formula	system	functional	remark	result
gaseous BMe3(AsH3)	name: (arsine)trimethylboron	ωB97M-V//ωB97X-D3(BJ)	-	As 4p character of the excess-electron orbital in the fragmented anion 65 %; H 1s character of the excess-electron orbital in the fragmented anion 16 %; B 2p character of the excess-electron orbital in the fragmented anion 11 %; RMS radius of the excess-electron orbital in the fragmented anion 2.3 Å
pair of neutral Na and Te atoms in vacuum	lowest unrestricted SCF solution located	scalar-relativistic ωB97M-V	unlike r2SCAN's	excess of α over β electrons at an interatomic distance of 0.3 Å 1
Lu/Nb co-doped tetragonal HfO₂ (P42/nmc) with 3.12% Lu and 3.12% Nb on the cation sites	cell and ions relaxed to zero stress, single Hf₃₀LuNbO₆₄ SQS cell	r²SCAN+rVV10	-	calculated density 10.439 g/cm^3; effective polar phonon frequency 153 cm^-1
HBr-induced splitting of GeH₂(OH)-TeGeH₃ (GeTe model cluster) at its Ge–Te bond under aqueous conditions	3 extra explicit H2O, [preassociated etchant] = 1 M, direct route, no adduct	r²SCAN-D4/SMD//B3LYP-D4	this method missed its lab check; the change with temperature is unreliable; the vibrations don't confirm a saddle	log10 of the Eyring rate constant per bond (s⁻¹) at 80 °C and 1 M preassociated etchant 2.0
amorphous InGaZnO4 of low density (4.75 g/cm³)	O atom (bonded to 2 Ga and 1 Zn; 3.00 Å from the defect) at an O vacancy (charge +2; the missing O was bonded to 1 In, 1 Ga and 1 Zn; nearest metals Zn at 1.7 Å, In at 2.3 Å, Ga at 2.3 Å, Ga at 3.3 Å and Zn at 3.5 Å)	r²SCAN	not checked against measurements; a learned potential made the glass; without the cell's charged background, about 0.2 eV higher per unit of positive charge; with the core hole its sign may differ	O 1s binding energy shift without final-state effects, relative to the O average in the defect-free film 0.29 eV; defect-induced initial-state shift in the O 1s binding energy of the same atom 0.03 eV
5-atom Ta cluster on α-cristobalite SiO₂(101) at 4.9 F nm⁻²	-	r²SCAN+rVV10	this method missed its lab check; reactions weren't searched for, so a lower one may exist	ΔE (surface-bond-breaking vs lowest-energy intact configuration) -2.08 eV
an intermediate of the gas-phase protolysis PtCl2(CO)2 + CH3CH(CH3)OH → Pt(CH3CH(CH3)O)Cl(CO)2 + HCl	singlet, whose only reacting bonds are the old H-O and the new Pt-O	PW6B95-D3(BJ)//ωB97X-D3(BJ)	not checked against measurements	ΔH_298 with respect to the isolated reactants 63.3 kJ mol⁻¹
a single Al adatom on Cu(100)	-	transition-state theory on PBEsol with r²SCAN+rVV10's prefactor	the same calculation in r2SCAN+rVV10 missed its lab check on barriers	surface-diffusion hop rate per path, lowest-barrier direction, 25 °C 3300 s⁻¹; surface-diffusion hop rate per path, lowest-barrier direction, 100 °C 240000 s⁻¹; surface-diffusion hop rate per path, lowest-barrier direction, 250 °C 3.3e+07 s⁻¹; surface-diffusion hop rate per path, lowest-barrier direction, 400 °C 4.9e+08 s⁻¹